When the initial uptake of methylsilane with no inhibitor on bare Si0.5Ge0.5(100), with buckled dimers (p(2×2)) versus amorphous SiO2 with 4.1 OH per nm² (precursor gas at 10 Pa) is calculated with transition-state theory on optB88-vdW//r2SCAN+rVV10 (no better than guessing on published processes) (remark: r2SCAN+rVV10 missed its lab check on sticking probabilities; first steps on ideal surfaces, not a film's selectivity; one patch of a glass that a learned potential made; the limits are for a further step that takes 1 s or no time; the slab has a lower form; this approach missed its lab check on selectivity), the lower limit of log10 of the uptake rate on bare SiGe over that on SiO2 (500 °C) is 4.2, the lower limit of log10 of the uptake rate on bare SiGe over that on SiO2 (600 °C) is 2.4, the upper limit of log10 of the uptake rate on bare SiGe over that on SiO2 (500 °C) is 6.7 and the upper limit of log10 of the uptake rate on bare SiGe over that on SiO2 (600 °C) is 6.1.

We ran dielectric-dependent range-separated hybrid r2SCAN on Mo-site Mn paired with a neighbouring Te vacancy in free-standing ML 2H-MoTe2 and found that its highest stable charge is 1 e and its lowest stable charge is -1 e.

We ran LC-ωPBE-D3(BJ)/SMD//B3LYP-D4 on the aqueous cleavage of the In-As bond of In(OH)2(H2O)-AsH2 (a cluster model of InAs) by OH⁻ (3 further explicit waters, etchant at 1 mol/L, an alternative to the lowest path found, hydrolysis) (remark: this method missed its lab check; the metal has fewer neighbors than in many solids, so may react far more easily than its film; the metal may hold too few waters; ωB97M-V's barriers on metals are below measured ones) and found that its Gibbs energy barrier at 25 °C (largest rise from the reactants or any minimum reached first) is 106.2 kJ/mol.

When gaseous Pb(OH)2⁺ (doublet, cation of: dihydroxolead) is calculated with ωB97X-D3(BJ), the zero-point energy is 0.667 eV, the lowest harmonic wavenumber is 240 cm-1 and the highest harmonic wavenumber is 3799 cm-1.

We ran PBE0-D3(BJ)//ωB97X-D3(BJ) on the gas-phase dissociative electron attachment e⁻ + AlMe(NMe2) → Al(NMe2) + CH3⁻ (remark: not checked against measurements) and found that its thermochemical threshold energy at 0 K is 1.82 eV.

When phosphorus incorporated on the oxygen sublattice in zinc oxide (ZnO) is calculated with DFT (r2SCAN) (remark: this charge state isn't settled), the distance from the P atom to its nearest neighbour, Zn (charge -1) is 2.18 Å and the displacement of the P atom from the lattice site (charge -1) is 0.04 Å.

We ran HSE06 on r2SCAN geometries on a Ga atom (bonded to 4 O at 1.80 to 1.90 Å) in amorphous In-Ga-Zn oxide (In:Ga:Zn = 2:1:1) (defect-free, quenched sample 3) (remark: such values missed their lab check; a learned potential made the glass) and found that its quadrupole coupling C_Q of ⁷¹Ga is 17.8 MHz.

When the gas-phase dissociative ionization e⁻ + ZnH(NEtMe) → ZnH + NEtMe⁺ (rearranged) + 2 e⁻ is calculated with PBE0-D3(BJ)//ωB97X-D3(BJ) (remark: not checked against measurements), the thermochemical threshold energy at 0 K is 8.11 eV.

We ran DFT (r2SCAN) on extra H atom at an interstitial site near the amorphous Al2O3/amorphous InGa3Zn2O8 interface (z = 1.3 Å into a-InGa3Zn2O8 (z = 0 at interface 2), nearest bonded atoms 1 O at q = +1, 1 Ga and 1 In at q = -1) (remark: one site in one model; shallow levels aren't counted) and found that its stable charge across the gap of amorphous InGa3Zn2O8 is 1 e.

We ran scalar-relativistic LDA on a single gas-phase pair of neutral He and Zr atoms (lowest electronic state found, relative to the separated-atom limit) (remark: not checked against measurements) and found that its interaction energy (2.2 Å apart) is -0.053 eV and its interaction energy (2.4 Å apart) is -0.020 eV.

We ran BEEF-vdW on rescaled rev-vdW-DF2 geometries on Sn substituting for one Si atom in the top layer of the Ni/Si-terminated NiSi(111) surface (lattice parameters b < a < c) (remark: the same calculation in rev-vdW-DF2 missed its lab check on pure metals) and found that its substitution energy (Sn taken from solid α-Sn, Si returned to solid Si) is -0.43 eV and its segregation energy (from the like site 4.9 Å deep, negative if this site is favored) is -1.67 eV.

We ran ωB97M-V//ωB97X-D3(BJ) on the gas-phase ion-pair dissociation e⁻ + MoF3Cl2 → MoF3Cl⁺ + Cl⁻ + e⁻ (remark: not checked against measurements) and found that its thermochemical threshold energy at 0 K is 8.15 eV.

We ran transition-state theory on RPBE//r2SCAN+rVV10 on the reaction O-H* + SiH2I2 → O-SiHI2* + H2 (first ligand exchange) on amorphous SiO2 with a surface OH density of 4.1 nm⁻² (1.45 nm² surface cell) (remark: r2SCAN+rVV10 missed its lab check on barriers; a lower path may exist; one patch of a glass that a learned potential made) and found that its log10 of the rate of crossing the barrier in s⁻¹ (from the gas at 1 Torr, per free site, 100 °C) is -21.2, its log10 of the rate of crossing the barrier in s⁻¹ (from the gas at 1 Torr, per free site, 200 °C) is -16.8, its log10 of the rate of crossing the barrier in s⁻¹ (from the gas at 1 Torr, per free site, 300 °C) is -14.0 and its log10 of the rate of crossing the barrier in s⁻¹ (from the gas at 1 Torr, per free site, 400 °C) is -11.9.

When Ir4Si5 [P2_1/m] (r²SCAN meta-GGA geometry, axes labelled c, a, b from longest to shortest) is calculated with DFT (r2SCAN), the product ρλ of resistivity and mean free path (constant mean free path, from the conductivity's mean over directions) is 29.0 ×10⁻¹⁶ Ω m².

When lead incorporated on the gallium sublattice in gallium nitride (GaN) (total spin moment of 1 μB in the 0 charge state and 0 μB in the -1 charge state) is calculated with HSE06 + one-dimensional multiphonon theory (remark: such values missed their lab check badly, and real capture can be far faster), the direct multiphonon capture cross-section at 300 K (electron capture at charge 0) is 2.9e-15 cm², the direct multiphonon capture cross-section at 150 K (electron capture at charge 0) is 8.5e-16 cm², the direct multiphonon capture cross-section at 450 K (electron capture at charge 0) is 5.4e-15 cm², the direct multiphonon capture coefficient at 300 K (electron capture at charge 0) is 7.4e-08 cm³/s and the activation energy of the capture cross-section near 300 K (electron capture at charge 0) is 0.05 eV.

When gaseous Ge(CH2Ph)Cl3⁺ (doublet, cation of: (benzyl)trichlorogermane) is calculated with ωB97X-D3(BJ), the zero-point energy is 3.361 eV.

When a single gas-phase pair of neutral Mg and As atoms (lowest-energy state found, μ > 0 for As(δ+) polarity) is calculated with scalar-relativistic r2SCAN, the dipole moment (1.1 Å apart) is -1.82 D, the dipole moment (1.2 Å apart) is -2.14 D, the dipole moment (1.3 Å apart) is -2.57 D, the dipole moment (1.4 Å apart) is -3.12 D, the dipole moment (1.5 Å apart) is -3.73 D and the dipole moment (1.6 Å apart) is -3.20 D.

When β-Ga2O3 (space group C2/m) doped with 6.3×10²⁰ cm⁻³ H substituting for 1.11% of the O (periodic neutral impurity centers of C_s symmetry, first shell of 3 Ga with 1 in tetrahedral coordination, pristine r2SCAN lattice vectors, non-SOC calculation) is calculated with DFT (r2SCAN) (remark: the same calculation in HSE06 missed its lab check; another form is close in energy, and other methods may prefer it), the calculated change in the band gap on doping (between the host-like band edges) is 0.081 eV.

When gaseous GeCp2 (name: bis(cyclopentadienyl)germanium) is calculated with binary-encounter-Bethe (BEB) theory on Hartree-Fock orbitals with an ωB97M-V threshold (remark: not checked against measurements), the total electron-impact ionization cross section at 50 eV is 24.8 Å², the total electron-impact ionization cross section at 70 eV is 25.8 Å², the total electron-impact ionization cross section at 100 eV is 24.7 Å², the total electron-impact ionization cross section at 200 eV is 19.2 Å², the total electron-impact ionization cross section at 500 eV is 11.1 Å² and the total electron-impact ionization cross section at 1000 eV is 6.68 Å².

We ran DFT (r2SCAN) on an O atom (of a hydroxyl; neighbours Zn at 2.02 Å (which has 4 O), Zn at 2.14 Å (3 O), In at 2.16 Å (5 O); H at 0.984 Å; 0.98 Å from the defect) at interstitial H (charge -1; as a hydroxyl; nearest metals Ga at 2.5 Å, Zn at 2.6 Å, Zn at 2.6 Å, In at 2.6 Å and Zn at 2.7 Å) in non-crystalline In–Ga–Zn oxide with [In]:[Ga]:[Zn] = 1:1:4 (remark: such values missed their lab check; a learned potential made the glass; it may ionize in a larger cell; metals trap two of the electrons, and in HSE06 such forms are almost never as stable as charge +1) and found that its quadrupole coupling C_Q of ¹⁷O is -5.52 MHz and its field-gradient asymmetry η is 0.61.

We ran ωB97M-V//ωB97X-D3(BJ) on the gas-phase dissociation SiF2(NEtMe)⁻ → SiF(NEtMe) + F⁻ (remark: not checked against measurements) and found that its dissociation energy at 0 K is 2.88 eV.

When La on In's site in wurtzite InN [P63mc] is calculated with DD-RSH-CAM (remark: this method missed its lab check), the only stable charge is 0.00 e.

When subsurface interstitial O under the stepped Ir(211) surface (the most weakly bound atom of an adsorbed layer of 9.6 O atoms/nm² (7 per cell), with the others left on the surface, most stable site 2.15 to 4.3 Å deep) is calculated with BEEF-vdW on rescaled rev-vdW-DF2 geometries (remark: the same calculation in rev-vdW-DF2 missed its lab check on pure metals), the energy relative to O on the surface is 2.88 eV.

We ran r2SCAN-D4//ωB97X-D3(BJ) on the negative-ion formation pathway Ge(SiH3) + e⁻ → SiH3⁻ + Ge in the gas phase (remark: not checked against measurements; an atom's spin-orbit lowering may be too small) and found that its thermochemical threshold energy at 0 K is 1.03 eV.

When MoCl5 adsorbed on bare TiSi2(001), Strukturbericht type C54 (coverage 0.64 per nm², reacted: split into MoCl3 (on Si and Ti) and 2 × Cl (on Ti), 2 Mo-Cl bonds opened) is calculated with rev-vdW-DF2 (remark: not checked against measurements; the thin slab distorts; the surface is metastable, as it has a lower form; other products may be lower), the reactive adsorption energy from the gas (negative if exothermic) is -7.69 eV.

When gadolinium- and silicon-doped Pca2_1 ZrO2 with the two dopants on 12.5% and 6.25% of the cation sites respectively and 3.12% of the O sites vacant for charge compensation (unstressed, one Zr26Gd4Si2O62 SQS, +P to −P along the lowest unconstrained path located, 32 f.u. switched) is calculated with HSE06 on r2SCAN+rVV10 geometries (remark: not checked against measurements; the polar phase is strongly distorted; may be too low), the switching barrier is 79.1 meV per formula unit.

We ran RPBE-D3//r2SCAN+rVV10 on O2 adsorbed on a freestanding MoS2 monolayer with one S vacancy per 16 top-layer S sites (0.72 intact molecules per nm²) (remark: not checked against measurements) and found that its adsorption energy (negative if bound) is -1.57 eV.

We ran rev-vdW-DF2//r2SCAN+rVV10 on MoO2Cl2 adsorbed on a full inhibitor layer of butanal (bound by butanal → C4H7O* + ½ H2; 4.0 per nm²) on bare W(110) (1.48 nm² cell) (remark: not checked against measurements) and found that its molecular adsorption energy (negative if bound) is -1.10 eV.

When gaseous SiCl2(OtBu) (name: (tert-butoxo)dichlorosilicon) is calculated with r2SCAN-D4//ωB97X-D3(BJ) (remark: not checked against measurements), the vertical ionization energy is 8.29 eV, the adiabatic ionization energy is 7.04 eV, the vertical electron affinity is 1.09 eV, the adiabatic electron affinity is 2.20 eV and the anion vertical detachment energy is 3.14 eV.

We ran ωB97M-V//ωB97X-D3(BJ) on the gas-phase dissociation ZnEt(OSiMe3)⁻ → Zn(OSiMe3)⁻ + C2H5 (remark: not checked against measurements; the ion is at best metastable) and found that its dissociation energy at 0 K is 1.03 eV.

When an O atom (bonded to 3 Ga and 1 Zn at 1.86 to 2.09 Å) in non-crystalline In–Ga–Zn oxide with [In]:[Ga]:[Zn] = 1:3:2 (non-defective cell, melt-quench realization 5) is calculated with r2SCAN with semicore states (remark: such values missed their lab check; a learned potential made the glass), the quadrupole coupling C_Q of ¹⁷O is -2.09 MHz.

When an In atom (neighbours O at 2.08, 2.12, 2.18, 2.21, 2.27 and 2.29 Å; nearest metal Zn at 3.11 Å; 3.53 Å from the defect) at an O vacancy (charge +1; the missing O was bonded to 2 In and 2 Zn; nearest metals Zn at 2.0 Å, In at 2.1 Å, In at 2.4 Å, Zn at 2.8 Å and In at 3.4 Å) in non-crystalline In–Ga–Zn oxide with [In]:[Ga]:[Zn] = 2:1:3 is calculated with DFT (r2SCAN) (remark: not checked against measurements; a learned potential made the glass; it may ionize in a larger cell; this method's Ga and In couplings were 30 to 70% too small in two measured radicals; the isotropic part lacks core polarization; this form is never the stable one in HSE06), the isotropic ¹¹⁵In hyperfine coupling is 109 MHz, the principal ¹¹⁵In hyperfine value (smallest in size) is 109 MHz, the principal ¹¹⁵In hyperfine value (middle in size) is 109 MHz and the principal ¹¹⁵In hyperfine value (largest in size) is 110 MHz.